Calculated properties

Task: estimate the r²SCAN result for KIn₄ intermetallic (I4/mmm) (cell and coordinates from the r²SCAN meta-GGA).
Answer: areal ballistic conductance for transport normal to the (001) plane 0.171 ×10¹⁵ S/m², areal ballistic conductance for transport normal to the (100) plane 0.393 ×10¹⁵ S/m², areal ballistic conductance for transport normal to the (110) plane 0.375 ×10¹⁵ S/m², areal ballistic conductance for transport normal to the (101) plane 0.373 ×10¹⁵ S/m² and areal ballistic conductance for transport normal to the (111) plane 0.363 ×10¹⁵ S/m²

Task: estimate the r²SCAN result for barium nickel silicide (BaNi₂Si₂) (Cmcm) (structure optimized with r2SCAN, axes chosen so that c > a > b).
Answer: areal ballistic conductance for transport normal to the (001) plane 0.286 ×10¹⁵ S/m², areal ballistic conductance for transport normal to the (100) plane 0.275 ×10¹⁵ S/m², areal ballistic conductance for transport normal to the (010) plane 0.295 ×10¹⁵ S/m², areal ballistic conductance for transport normal to the (110) plane 0.288 ×10¹⁵ S/m², areal ballistic conductance for transport normal to the (101) plane 0.298 ×10¹⁵ S/m² and areal ballistic conductance for transport normal to the (011) plane 0.322 ×10¹⁵ S/m²

Task: estimate the HSE06 result for SrAu₂ intermetallic (Imma) (structure optimized with r2SCAN, axes chosen so that c > b > a).
Answer: areal ballistic conductance for transport normal to the (111) plane 0.420 ×10¹⁵ S/m²

Q: What does r²SCAN give for Li₂PdIn intermetallic (F-43m) (remark: not checked against measurements)?
A: The areal ballistic conductance for transport normal to the (001) plane is 0.849 ×10¹⁵ S/m², the areal ballistic conductance for transport normal to the (110) plane is 0.809 ×10¹⁵ S/m², the areal ballistic conductance for transport normal to the (111) plane is 0.831 ×10¹⁵ S/m² and the average Sharvin conductance per unit area over all plane orientations is 0.828 ×10¹⁵ S/m².

Q: What does LAK give for Ti3AlC2 (P63/mmc) (r2SCAN structure)?
A: The areal ballistic conductance for transport normal to the (0001) plane is 0.168 ×10¹⁵ S/m², the areal ballistic conductance for transport normal to the (10-10) plane is 0.449 ×10¹⁵ S/m², the areal ballistic conductance for transport normal to the (11-20) plane is 0.435 ×10¹⁵ S/m² and the areal ballistic conductance for transport normal to the (10-11) plane is 0.446 ×10¹⁵ S/m².

Q: What does LAK give for NaTl-type LiCd (Fd-3m) (cell and coordinates from the r²SCAN meta-GGA)?
A: The areal ballistic conductance for transport normal to the (001) plane is 0.756 ×10¹⁵ S/m², the areal ballistic conductance for transport normal to the (110) plane is 0.734 ×10¹⁵ S/m² and the areal ballistic conductance for transport normal to the (111) plane is 0.762 ×10¹⁵ S/m².

Q: What does LAK give for hexagonal ReB₂ (cell and coordinates from the r²SCAN meta-GGA)?
A: The areal ballistic conductance for transport normal to the (0001) plane is 0.900 ×10¹⁵ S/m², the areal ballistic conductance for transport normal to the (10-10) plane is 0.460 ×10¹⁵ S/m², the areal ballistic conductance for transport normal to the (11-20) plane is 0.452 ×10¹⁵ S/m² and the areal ballistic conductance for transport normal to the (10-11) plane is 0.577 ×10¹⁵ S/m².

Q: What does r²SCAN give for Y2B3C2 (Cmmm) (r2SCAN structure, axes a < c < b)?
A: The areal ballistic conductance for transport normal to the (111) plane is 0.499 ×10¹⁵ S/m².

Task: estimate the r2SCAN + spin-orbit coupling result for TiGeSb (P4/nmm) (cell and coordinates from the r²SCAN meta-GGA).
Answer: areal ballistic conductance for transport normal to the (001) plane 0.250 ×10¹⁵ S/m², areal ballistic conductance for transport normal to the (100) plane 0.551 ×10¹⁵ S/m², areal ballistic conductance for transport normal to the (110) plane 0.473 ×10¹⁵ S/m², areal ballistic conductance for transport normal to the (101) plane 0.508 ×10¹⁵ S/m² and areal ballistic conductance for transport normal to the (111) plane 0.464 ×10¹⁵ S/m²

Q: What does r²SCAN give for molybdenum ruthenium boride (Mo₂RuB₂) (Pnnm) (relaxed using the r2SCAN functional, c the shortest axis and b the longest)?
A: The areal ballistic conductance for transport normal to the (001) plane is 0.763 ×10¹⁵ S/m², the areal ballistic conductance for transport normal to the (100) plane is 0.447 ×10¹⁵ S/m², the areal ballistic conductance for transport normal to the (010) plane is 0.627 ×10¹⁵ S/m², the areal ballistic conductance for transport normal to the (110) plane is 0.536 ×10¹⁵ S/m², the areal ballistic conductance for transport normal to the (101) plane is 0.715 ×10¹⁵ S/m² and the areal ballistic conductance for transport normal to the (011) plane is 0.747 ×10¹⁵ S/m².

Q: What does r2SCAN + spin-orbit coupling give for SrMgPt intermetallic (Pnma) (structure optimized with r2SCAN, axes chosen so that c > a > b)?
A: The areal ballistic conductance for transport normal to the (111) plane is 0.306 ×10¹⁵ S/m².

Task: estimate the r²SCAN result for LuAu2 (I4/mmm) (r2SCAN structure).
Answer: areal ballistic conductance for transport normal to the (001) plane 0.491 ×10¹⁵ S/m², areal ballistic conductance for transport normal to the (100) plane 0.449 ×10¹⁵ S/m², areal ballistic conductance for transport normal to the (110) plane 0.478 ×10¹⁵ S/m², areal ballistic conductance for transport normal to the (101) plane 0.474 ×10¹⁵ S/m² and areal ballistic conductance for transport normal to the (111) plane 0.478 ×10¹⁵ S/m²